Calculated properties

| formula | system | functional | remark | result |
|---|---|---|---|---|
| otherwise adsorbate-free Si(001)-(2×1) | reaction CH2* → CH* + H* (decomposition of an adsorbed fragment; the group's H moves to a surface Si atom that is two bonds from its site) bridging the two atoms of one dimer (Si and Si), 2.36 nm² surface cell | r2SCAN+rVV10 | - | zero-point vibrational energy correction to the barrier height -0.18 eV; zero-point vibrational energy (ZPVE) correction to the reaction energy -0.08 eV |
| Ir(111) clean surface | reaction Cl* + H* → HCl (ligand's removal by adsorbed hydrogen; following HCl → Cl* + H*), 1.02 nm² surface cell | r2SCAN+rVV10 | - | zero-point vibrational energy correction to the barrier height -0.07 eV; ZPE contribution to the reaction energy, taken to the separated products -0.04 eV |
| H/Si(001)-(2×1), H-covered everywhere but the reaction site | reaction SiHCl3(g) → SiHCl2* + Cl* (dissociative adsorption) at the two atoms of one dimer (bare Ge and bare Ge), 2.36 nm² surface cell | r2SCAN+rVV10 | - | zero-point vibrational energy (ZPVE) correction to the barrier height, measured from the adsorbed state -0.01 eV; ZPE correction to the apparent activation barrier, measured from the separated reactants 0.00 eV; zero-point energy correction to the adsorption energy before reaction 0.01 eV; ΔZPE of reaction (separated reactants → product) 0.02 eV |
| GaN (0001) (otherwise H-covered, in-plane strain: +3.0%) | reaction NH2* + H* → NH3(g) (recombinative desorption) at two neighbouring top atoms (Ga-NH2 and Ga-H), H on 3 of every 4 surface atoms, 1.11 nm² slab cell | r2SCAN+rVV10 | - | zero-point vibrational energy correction to the barrier height -0.04 eV; ZPE contribution to the reaction energy, taken to the separated products 0.01 eV |
| α-Al2O3(0001) with no adsorbates | reaction H2S → SH* + H* (dissociative adsorption), 1.37 nm² surface cell | r2SCAN+rVV10 | - | zero-point vibrational energy (ZPVE) correction to the barrier height, measured from the adsorbed state -0.06 eV; ZPE correction to the apparent activation barrier, measured from the separated reactants 0.03 eV; zero-point energy correction to the adsorption energy before reaction 0.09 eV; ΔZPE of reaction (separated reactants → product) 0.15 eV |
| α-cristobalite SiO2(101) with 4.9 Q3 silanols per nm² | etch step (*NH)(*O)2SiF + HF(g) + HF(g) → (*O)2SiF2···*NH2 + HF(g) (HF adding across the Si-N back bond, with a second HF as the proton's relay; NH in place of one of the site's O neighbours), 1.63 nm² surface cell | r2SCAN+rVV10 | - | ΔZPE of activation from the adsorbed state 0.01 eV; zero-point vibrational energy correction to the TS energy, with separated reactants as the zero of energy 0.17 eV; zero-point energy correction to the co-adsorption energy of the reactant pair before reaction 0.16 eV; zero-point energy correction to the reaction energy, from separated reactants to separated products 0.16 eV |
| (2×1) structure of the clean Si0.25Ge0.75(001) surface | reaction SiH2Cl2(g) → SiHCl2* + H* (dissociative adsorption) at the two atoms of one dimer (bare Si and bare Si), 2.51 nm² surface cell | r2SCAN+rVV10 | one random arrangement of the alloy | zero-point vibrational energy (ZPVE) correction to the barrier height, measured from the adsorbed state -0.01 eV; ZPE correction to the apparent activation barrier, measured from the separated reactants -0.01 eV; zero-point energy correction to the adsorption energy before reaction 0.00 eV; ΔZPE of reaction (separated reactants → product) 0.02 eV |
| hydroxylated wurtzite ZnO(0001), OH_br density = 5.6 nm⁻² (br = bridging) | reaction O-H* + Zr(NMe2)4 → O-Zr(NMe2)3* + HNMe2 (first ligand exchange), 1.08 nm² surface cell | r2SCAN+rVV10 | other bonds change too; the polar slab has an unscreened field | zero-point-energy correction to the energy barrier from the initial state of the path -0.08 eV; ZPE correction to the apparent activation barrier, measured from the separated reactants -0.07 eV; zero-point energy correction to the reaction energy from the separated reactants to the separated products 0.05 eV |
| β-Si3N4(0001) with 6.0 NH2 and 6.0 NH per nm² | reaction N-SiCl3* + NH3 → N-SiCl2(NH2)* + HCl (co-reactant's ligand exchange; following N-H* + SiCl4 → N-SiCl3* + HCl; the grafted Si is bonded to one NH of the surface), 1.50 nm² cell | r2SCAN+rVV10 | - | zero-point vibrational energy (ZPVE) correction to the barrier height, measured from the adsorbed state -0.14 eV; ZPE correction to the apparent activation barrier, measured from the separated reactants 0.05 eV; zero-point energy correction to the adsorption energy before reaction 0.19 eV; zero-point energy correction to the reaction energy from the separated reactants to the separated products -0.05 eV |
| otherwise H-covered Ge(001)-2×1, strained by −1.5% in its plane | reaction Cl* + H* → HCl(g) (recombinative desorption; both atoms leave one Ge atom) with both atoms from the first of two neighbouring top atoms that aren't dimerised (GeH-Cl and GeH-H), 2.48 nm² cell | r2SCAN+rVV10 | - | zero-point vibrational energy correction to the barrier height -0.10 eV; ZPE contribution to the reaction energy, taken to the separated products -0.06 eV |
| stepped (0001) surface of 4H-SiC (bilayer step height), all other surface sites capped by H | reaction CH3* + H* → CH4(g) (recombinative desorption) at two neighbouring atoms of a step's edge (C-CH3 and C-H), 2.62 nm² surface cell | r2SCAN+rVV10 | the saddle covers only part of the step | zero-point vibrational energy correction to the barrier height -0.28 eV |
| bare GaAs(111)B-(2×2) | reaction In(CH3)3(g) → In(CH3)2* + CH3* (dissociative adsorption) at two atoms of one trimer (bare As and bare As), 1.66 nm² surface cell | r2SCAN+rVV10 | - | zero-point vibrational energy (ZPVE) correction to the barrier height, measured from the adsorbed state 0.00 eV; ZPE correction to the apparent activation barrier, measured from the separated reactants 0.03 eV; zero-point energy correction to the adsorption energy before reaction 0.03 eV |
| bare anatase TiO2(101) | ligand transfer O* + SOCl2 → O-SOCl* + Cl*, which hands Cl to a top Ti atom (originally bonded to 5 O), 1.55 nm² cell | r2SCAN+rVV10 | - | ΔZPE of activation from the adsorbed state -0.03 eV; zero-point vibrational energy correction to the TS energy, with separated reactants as the zero of energy -0.01 eV; zero-point correction to the adsorption energy before reaction 0.03 eV; ΔZPE of reaction (separated reactants → product) 0.02 eV |
| fluorinated m-HfO2(-111) with 18.3 F/nm² | ligand transfer F* + BCl3 → Cl* + BFCl2, which hands Cl to a top Hf atom (originally bonded to 5 F and 3 O; already with 1 Cl in place of as many F), 1.31 nm² surface cell | r2SCAN+rVV10 | the starting surface has a lower form; the surface is metastable, as it has a lower form | ΔZPE of activation from the adsorbed state 0.00 eV; zero-point vibrational energy correction to the TS energy, with separated reactants as the zero of energy 0.01 eV; zero-point correction to the adsorption energy before reaction 0.02 eV |
| H-covered Si0.75Ge0.25(001)-2×1, strained to the lattice of Si (−1.0%) | reaction GeH4(g) + H* → GeH3* + H2(g) (exchange with a surface group; the molecule's Ge atom gives one of its own H atoms to the leaving group, and takes the surface's) at a surface Si atom, 2.36 nm² cell | r2SCAN+rVV10 | one random arrangement of the alloy; other bonds change too | zero-point vibrational energy (ZPVE) correction to the barrier height, measured from the adsorbed state -0.11 eV; ZPE correction to the apparent activation barrier, measured from the separated reactants -0.08 eV; zero-point energy correction to the reaction energy from the separated reactants to the separated products -0.10 eV |
| amorphous-phase HfF4 | ligand transfer F* + Hhfac → hfac* + HF, which hands hfac to a top Hf atom (originally bonded to 6 F), 1.39 nm² surface cell | r2SCAN+rVV10 | one site of one small amorphous model; the saddle may be that of another motion | ΔZPE of activation from the adsorbed state -0.07 eV; zero-point vibrational energy correction to the TS energy, with separated reactants as the zero of energy -0.06 eV |
| Si(001) 2×1 surface, H-terminated away from the reaction site, with one As atom immediately beneath the site | reaction SiH2Cl2(g) → SiH2Cl* + Cl* (dissociative adsorption) at the two atoms of one dimer (bare Si and bare Si), 2.36 nm² surface cell | r2SCAN+rVV10 | - | zero-point vibrational energy (ZPVE) correction to the barrier height, measured from the adsorbed state -0.01 eV; ZPE correction to the apparent activation barrier, measured from the separated reactants 0.00 eV; zero-point energy correction to the adsorption energy before reaction 0.01 eV; ΔZPE of reaction (separated reactants → product) 0.02 eV |
| AlN(10-10) with each surface Al terminated by one F and each surface N by one H | etch step *AlF + *NH + HCl(g) → *AlF-Cl + *NH-H (HCl splitting its H-Cl bond over AlF and NH), 0.93 nm² surface cell | r2SCAN+rVV10 | - | ZPE correction to Ea (adsorbed state → TS) -0.01 eV; change in zero-point energy from the separated reactants to the transition state 0.03 eV; ZPE correction to the reactant adsorption energy 0.04 eV; ΔZPE of reaction, from isolated reactants to product 0.14 eV |
| hydroxylated bixbyite In2O3(111), with 3.4 bridging OH per nm² | reaction O-H* + Hf(NMe2)4 → O-Hf(NMe2)3* + HNMe2 (first ligand exchange), 1.78 nm² cell | r2SCAN+rVV10 | - | zero-point vibrational energy (ZPVE) correction to the barrier height, measured from the adsorbed state -0.10 eV; ZPE correction to the apparent activation barrier, measured from the separated reactants -0.08 eV; zero-point energy correction to the adsorption energy before reaction 0.03 eV; zero-point energy correction to the reaction energy from the separated reactants to the separated products 0.06 eV |
| bare Rh(111) | reaction MoF6 → MoF5* + F* (dissociative adsorption), 0.99 nm² cell | r2SCAN+rVV10 | r2SCAN+rVV10's magnetism here may be an artefact | zero-point vibrational energy (ZPVE) correction to the barrier height, measured from the adsorbed state -0.01 eV; ZPE correction to the apparent activation barrier, measured from the separated reactants -0.03 eV; zero-point energy correction to the adsorption energy before reaction -0.03 eV; ΔZPE of reaction (separated reactants → product) -0.03 eV |